Calculated properties

Crystal; Space group; Case; Theory; Remark; Result
AuSrZn3; #107; -; DFT-PBEsol; -; softest optical mode frequency at q = 0 (negative if unstable) 64.40 1/cm
AsBaPd; #187; -; DFT-PBEsol; -; "DOS near E_F (about ±0.2 eV) 0.685 states/eV per atom; mean Fermi speed 4.110 10⁵ m/s; VRH shear modulus G 26.40 GPa; aggregate Young's modulus Y (VRH) 70.13 GPa; C11 121.4 GPa; C12 74.87 GPa"
ordered Ge0.25Si0.75; #160; -; DFT-r2SCAN; -; atomic volume 21 Å³ per atom
AlB2GaN4; #6; -; DFT-PBEsol; -; average electron effective mass 0.79 m₀
pseudocubic P4Si3; #215; -; DFT-r2SCAN; -; "C44 78.21 GPa; isotropic Poisson ratio (VRH) 0.188; polycrystalline longitudinal sound velocity 7.853 km/s; v_t (polycrystal) 4.868 km/s; elastic-constant Debye temperature T_D 602.2 K"
CaK2S4Zr; #10; -; BEEF-vdW; -; atomic volume 26 Å³ per atom
AlBe2CuTe4; #121; P = 1.5 GPa; PET-OMat-S (machine-learned potential); -; softest optical mode frequency at q = 0 (negative if unstable) 70.88 1/cm
SnSr4Te5; #139; under uniaxial strain of +0.75% in the [001] direction; GW (G₀W₀@PBE); -; theoretical energy band gap 1.2 eV
Cl6GeK2; #87; -; MACE-MPA-0 (machine-learned potential); -; formation energy from the elements -1.5 eV per atom
Mn3Mo; Immm; -; WC; -; "DOS near E_F (about ±0.2 eV) 1.246 states/eV per atom; mean Fermi speed 2.588 10⁵ m/s; near-E_F spin polarization 46.74 %; largest single-site spin moment (m_max) 1.587 μ_B"
Cl5Na2OW; #107; -; DFT-HSE06; -; formation energy from the elements -1.4 eV per atom
Al2B4N3P3; #21; -; TM; -; theoretical min. direct gap 0.579 eV
AgLaSi; #109; -; PET-MAD-S 1.6 (machine-learned potential); without LO-TO splitting; maximum zone-center phonon frequency (no LO-TO splitting) 299 1/cm
AlAs2Ga2P; #119; P = 2 GPa; PBEsol+D3(BJ)+SOC; -; theoretical min. direct gap 1.344 eV
Ti2MoAl; P4/mmm; -; DFT-r2SCAN; -; atomic volume 16 Å³ per atom
ordered In0.75Ga0.25; #221; -; DFT-PBEsol; doubtful: the cell is unstable against strain in DFT; "C11 36.50 GPa; C12 54.95 GPa; C44 6.99 GPa"